Computed values

At the r2SCAN+rVV10 level, a free-standing (100) film of 5 cation layers cut from tetragonal (P42/nmc) HfO2 (indexed on a 3.6 × 3.6 × 5.2 Å cell, bare) (remark: not checked against measurements) shows an effective coordination number (ECoN) of cation layer 1, counted from the surface (average of the two surfaces) of 5.7, an effective coordination number (ECoN) of cation layer 2, counted from the surface (average of the two surfaces) of 7.1 and an effective coordination number (ECoN) of cation layer 3, counted from the surface (average of the two surfaces) of 6.2.
According to harmonic transition-state theory on rev-vdW-DF2, the decomposition of surface-bound Co(CO)₃ to surface-bound Co(CO)₂ and CO on silicon-terminated CoSi₂(111) (remark: this method missed its lab check on barriers; no saddle, as the path falls straight to the products) has a log10 of the forward rate constant in s⁻¹ at 200 °C of 9.8, a log10 of the forward rate constant in s⁻¹ at 300 °C of 10.2, a log10 of the forward rate constant in s⁻¹ at 400 °C of 10.4 and a log10 k_b (s⁻¹ per site, unit coverages) at 300 °C of 1.4.